Calculated properties

When a missing O atom (v_O) in beta-gallium oxide in C2/m, no. 12 (on the O site with 3 Ga neighbours at a mean 1.87 Å, net spin 1 μB at charge +1 and 0 μB at charge 0, in a metastable form at charge +1) is calculated with HISS (remark: one charge is never the lowest (negative U); the host also self-traps holes; such values missed their lab check), the vertical luminescence energy for valence-band hole capture, initial defect charge 0 is 1.28 eV and the vertical absorption energy for exciting a valence band electron to the defect at charge +1 is 4.28 eV. We ran hybrid DFT (HSE06) on Ir at an interstitial site (Ir_i) in baddeleyite-type hafnium oxide (net spin 0 μB at charge +1 and 1 μB at charge 0) (remark: one charge is never the lowest (negative U); the host also self-traps holes; such energies were too low in their lab check) and found that its vertical luminescence energy for valence-band hole capture, initial defect charge 0 is 3.02 eV. We ran DD-r2SCAN on a Te-on-O substitution (Te_O) in m-zirconia (on the O site with 3 Zr neighbours at a mean 2.09 Å, net spin 0 μB at charge +2 and 1 μB at charge +1, in a metastable form at charge +1) (remark: it has rearranged away from the named sites; one charge is never the lowest (negative U); such values missed their lab check) and found that its photon energy of vertical emission on electron capture at charge +2, if radiative is 0.74 eV and its vertical photoionization energy for electron emission from charge state +1 is 3.98 eV. We ran DFT (r2SCAN) on As on N's site in β-Si3N4 in P63/m (on the N site with 3 Si neighbours at a mean 1.74 Å, net spin 1 μB at charge +1 and 0 μB at charge 0, in a metastable form at charge +1) (remark: one charge is never the lowest (negative U); such energies were too low in their lab check) and found that its photon energy of vertical emission on electron capture at charge +1, if radiative is 3.31 eV and its vertical absorption energy for exciting a valence band electron to the defect at charge +1 is 1.68 eV. When a Ni substitutional (Ni_Si) in c-silicon (net spin 1 μB at charge +1 and 0 μB at charge 0) is calculated with DFT (r2SCAN) (remark: the spin is unsure; such energies were too low in their lab check), the photon energy of vertical emission on electron capture at charge +1, if radiative is 0.59 eV and the vertical absorption energy for exciting a valence band electron to the defect at charge +1 is 0.19 eV. When a vacancy–Mn defect pair (v_Ga–Mn_Ga) in wurtzite gallium nitride in P6_3mc, no. 186 (net spin 5 μB at charge 0 and 4 μB at charge -1) is calculated with DD-r2SCAN (remark: the spin is unsure; such values missed their lab check), the photon energy of vertical emission on electron capture at charge 0, if radiative is 1.33 eV, the vertical photoionization energy for electron emission from charge state -1 is 2.54 eV, the vertical luminescence energy for valence-band hole capture, initial defect charge -1 is 1.15 eV and the vertical absorption energy for exciting a valence band electron to the defect at charge 0 is 2.36 eV. When a H–vacancy defect pair (H_i–v_Ga) in IGZO (InGaZnO4) in P2/m, no. 10 (with its cations ordered, net spin 1 μB at charge +1 and 0 μB at charge 0) is calculated with HISS (remark: one charge is never the lowest (negative U); such values missed their lab check), the photon energy of vertical emission on electron capture at charge +1, if radiative is 0.42 eV, the vertical photoionization energy for electron emission from charge state 0 is 3.63 eV, the vertical luminescence energy for valence-band hole capture, initial defect charge 0 is 0.42 eV and the vertical absorption energy for exciting a valence band electron to the defect at charge +1 is 3.63 eV. We ran hybrid DFT (HSE06) on an Ir-on-Si substitution (Ir_Si) in 4H-silicon carbide in P6_3mc, no. 186 (on the hexagonal site of Si, net spin 2 μB at charge -1 and 3 μB at charge -2) (remark: such energies were too low in their lab check) and found that its photon energy of vertical emission on electron capture at charge -1, if radiative is 0.05 eV, its vertical photoionization energy for electron emission from charge state -2 is 0.62 eV, its vertical luminescence energy for valence-band hole capture, initial defect charge -2 is 2.52 eV and its vertical absorption energy for exciting a valence band electron to the defect at charge -1 is 3.09 eV. When a Cu substitutional (Cu_Ge) in diamond-cubic germanium in Fd-3m, no. 227 (net spin 1 μB at charge 0 and 2 μB at charge -1) is calculated with hybrid DFT (HSE06) (remark: the spin is unsure; such energies were too low in their lab check), the photon energy of vertical emission on electron capture at charge 0, if radiative is 0.60 eV, the vertical photoionization energy for electron emission from charge state -1 is 0.68 eV, the vertical luminescence energy for valence-band hole capture, initial defect charge -1 is 0.11 eV and the vertical absorption energy for exciting a valence band electron to the defect at charge 0 is 0.19 eV. We ran HISS on a Ga-on-Hf substitution (Ga_Hf) in ordered Hf0.5Zr0.5O2 in Pc, no. 7 (net spin 1 μB at charge 0 and 0 μB at charge -1) (remark: the same atoms are lower as another defect; such values missed their lab check) and found that its photon energy of vertical emission on electron capture at charge 0, if radiative is 3.51 eV. We ran HISS on Ti on Ga's site in zinc-blende GaAs in F-43m (net spin 1 μB at charge 0 and 2 μB at charge -1) (remark: such values missed their lab check) and found that its photon energy of vertical emission on electron capture at charge 0, if radiative is 0.43 eV, its vertical photoionization energy for electron emission from charge state -1 is 0.65 eV, its vertical luminescence energy for valence-band hole capture, initial defect charge -1 is 1.07 eV and its vertical absorption energy for exciting a valence band electron to the defect at charge 0 is 1.29 eV. When a vacancy–Y defect pair (v_Al–Y_Al) in wurtzite aluminum nitride (net spin 1 μB at charge -2 and 0 μB at charge -3, in a metastable form at charge -3) is calculated with hybrid DFT (HSE06) (remark: such energies were too low in their lab check), the photon energy of vertical emission on electron capture at charge -2, if radiative is 1.76 eV, the vertical photoionization energy for electron emission from charge state -3 is 3.77 eV, the vertical luminescence energy for valence-band hole capture, initial defect charge -3 is 1.82 eV and the vertical absorption energy for exciting a valence band electron to the defect at charge -2 is 3.83 eV. When a Cu-on-In substitution (Cu_In) in bixbyite indium oxide in Ia-3, no. 206 (on the In site with 6 O neighbours at a mean 2.19 Å, net spin 2 μB at charge 0 and 1 μB at charge -1, in a metastable form at charge 0) is calculated with hybrid DFT (HSE06) (remark: the host also self-traps holes; such energies were too low in their lab check), the vertical luminescence energy for valence-band hole capture, initial defect charge -1 is 0.55 eV and the vertical absorption energy for exciting a valence band electron to the defect at charge 0 is 2.39 eV. When a Pd-on-Al substitution (Pd_Al) in corundum (alumina) (net spin 2 μB at charge -1 and 1 μB at charge -2) is calculated with hybrid DFT (HSE06) (remark: such energies were too low in their lab check), the photon energy of vertical emission on electron capture at charge -1, if radiative is 0.88 eV, the vertical photoionization energy for electron emission from charge state -2 is 3.90 eV, the vertical luminescence energy for valence-band hole capture, initial defect charge -2 is 4.21 eV and the vertical absorption energy for exciting a valence band electron to the defect at charge -1 is 7.23 eV. We ran DD-r2SCAN on Br on O's site in alpha-quartz SiO2 in P3221 (net spin 1 μB at charge 0 and 0 μB at charge -1) (remark: such values missed their lab check) and found that its photon energy of vertical emission on electron capture at charge 0, if radiative is 0.92 eV, its vertical photoionization energy for electron emission from charge state -1 is 5.72 eV, its vertical luminescence energy for valence-band hole capture, initial defect charge -1 is 4.86 eV and its vertical absorption energy for exciting a valence band electron to the defect at charge 0 is 9.66 eV. When a missing Si atom (v_Si) in sinoite (disilicon dinitride oxide) (net spin 1 μB at charge -1 and 0 μB at charge -2, in a metastable form at charge -1) is calculated with hybrid DFT (HSE06) (remark: one charge is never the lowest (negative U); such energies were too low in their lab check), the photon energy of vertical emission on electron capture at charge -1, if radiative is 3.25 eV, the vertical photoionization energy for electron emission from charge state -2 is 5.30 eV, the vertical luminescence energy for valence-band hole capture, initial defect charge -2 is 1.30 eV and the vertical absorption energy for exciting a valence band electron to the defect at charge -1 is 3.35 eV.